Simulation summary

Formula; Space group; Case; Theory; Remark; Result
α-cristobalite SiO2(101) with 4.9 single silanols per nm²; -; F atom (bonded to Ge) of intact adsorbed GeF4, coverage 0.61 per nm²; r²SCAN+rVV10; at best metastable, as a reacted form is lower; "bond length d(F-Ge) 1.71 Å; vertical position with respect to the top non-H surface atom prior to adsorption 3.4 Å"
diamond-cubic Ge; Fd-3m; P on Ge's site next to interstitial F, at the measured lattice, charge 0, C3v symmetry; RPBE; the cell may be too small; "d_min(F–Ge) at the defect (64-atom host supercell, 1 k-point) 2.154 Å; mean P–Ge distance over 3 neighbors of the defect P atom in a 64-site cell with one k-point 2.407 Å"